DFT results

rVV10 run on In3Rh2Sc3 [No. 189] finished: average DOS within approximately ±0.2 eV of the Fermi level = 0.668 states/eV per atom
LDA run on TaCr2 [Fd-3m], +2% uniaxial strain along [111] finished: average DOS within approximately ±0.2 eV of the Fermi level = 1.061 states/eV per atom
HSE06 run on GeRu2SiY [No. 107] finished: average DOS within approximately ±0.2 eV of the Fermi level = 0.373 states/eV per atom
r2SCAN+rVV10 run on CuPd3 [No. 194] finished: average DOS within approximately ±0.2 eV of the Fermi level = 1.056 states/eV per atom
PBEsol run on SrNi2Ge2 [I4/mmm] finished: average DOS within approximately ±0.2 eV of the Fermi level = 0.638 states/eV per atom, orientationally averaged unscreened plasma frequency = 5.116 eV, intraband plasma frequency ωp (E ∥ ab) = 5.255 eV, intraband plasma energy for polarisation parallel to the c axis = 4.826 eV, orientationally averaged ρλ figure of merit = 10.08 10⁻¹⁶ Ω m², basal-plane resistivity scaling figure of merit (ρ0λ) = 9.129 10⁻¹⁶ Ω m²
BEEF-vdW run on AgCuTi [No. 107], in the ZrAgCu lattice finished: average DOS within approximately ±0.2 eV of the Fermi level = 0.656 states/eV per atom, Fermi-surface average of vF = 2.756 10⁵ m/s, spin polarization ratio near the Fermi energy = 34.52 %, largest atomic spin magnetic moment = 0.492 μB
LDA run on Mo6PtRh [No. 200] (remark: doubtful) finished: average DOS within approximately ±0.2 eV of the Fermi level = 1.102 states/eV per atom
TM run on TiW3 [No. 123] finished: average DOS within approximately ±0.2 eV of the Fermi level = 0.911 states/eV per atom, Fermi-surface average of vF = 4.877 10⁵ m/s
r2SCAN run on CuNi2Ru [No. 187], +1% isotropic strain within the (11-20) plane finished: average DOS within approximately ±0.2 eV of the Fermi level = 1.002 states/eV per atom, Fermi-surface average of vF = 3.422 10⁵ m/s, E_strain = 2.874 meV/atom, ⟨σ∥⟩ (tension positive) = 3.842 GPa
TM run on Al3BP3Sb [P3m1], at 6 GPa finished: average DOS within approximately ±0.2 eV of the Fermi level = 0.175 states/eV per atom
HISS run on Cu2Al [Fm-3m] finished: average DOS within approximately ±0.2 eV of the Fermi level = 0.328 states/eV per atom, Fermi-surface average of vF = 13.46 10⁵ m/s
BEEF-vdW run on AgPd2Sn2 [No. 164] finished: average DOS within approximately ±0.2 eV of the Fermi level = 0.300 states/eV per atom